PBEsol+DMFT predicts that PdPtTe2Se2 (space group Pc, No. 7) has a largest long-lived d-shell local moment in the paramagnetic state of 0.039 μB and a largest instantaneous d-shell moment m_inst of 0.815 μB.

r²SCAN predicts that the Sc7Y3 (010) surface (space group C2/m, No. 12) (film 7.0 angstroms in thickness) has a nearest-neighbor distance averaged over all atoms of 3.172 angstrom, a height difference between the highest and lowest nuclei in the film of 4.905 angstrom and a shortest interatomic distance of 3.021 angstrom.